When interstitial H in zinc-blende AlAs in F-43m (net spin 1 μB at charge 0 and 0 μB at charge -1) is calculated with r²SCAN + one-dimensional multiphonon theory with HSE06 coupling (remark: one charge is never the lowest (negative U); from an extrapolated curve; other routes probably dominate; such values missed their lab check badly, and real capture can be far faster), the direct multiphonon capture cross-section at 300 K (hole capture at charge -1) is 2.1e-18 cm².

When the reconstructed clean β-Ga2O3(010) surface after adsorption of 10.2 HCl molecules per nm² (in-plane supercell area: 1.37 nm2) is calculated with r²SCAN+rVV10 (remark: a rebuilt layer, which a real surface needn't reach; from a provisional projection), the mean ICOHP of the intact back bonds to O after the modification (surface Ga bonded to 1 Cl of the added atoms) is -4.61 eV.

When Hf on Y's site next to a vacancy of O in cubic Y2O3 in Ia-3 (charge +1, on the Y site with 6 O at 2.25 to 2.33 Å, atom: Hf with 5 O at 2.07 to 2.19 Å, part of the defect) is calculated with r²SCAN ΔSCF (remark: such values missed their lab check, which had only other elements; the frozen core may make Hf's shifts 10 to 20% too large), the core-level Hf 4f binding-energy shift (relative to Hf on Y's site at charge +1) is -0.73 eV, the initial-state part of the Hf 4f shift (relative to Hf on Y's site at charge +1) is -0.17 eV and the final-state (screening) part of the Hf 4f shift (relative to Hf on Y's site at charge +1) is -0.56 eV.

We ran DD-r²SCAN on hydrogen at an interstitial site (H_i) in h-boron nitride (overall spin moment 1 μB when the defect charge is 0, 0 μB when it is -1) (remark: one charge is never the lowest (negative U); such barriers missed their lab check, and real ones can be far lower) and found that its classical capture barrier from the configuration-coordinate curves (electron capture at charge 0) is 0.97 eV and its Marcus capture barrier (electron capture at charge 0) is 1.42 eV.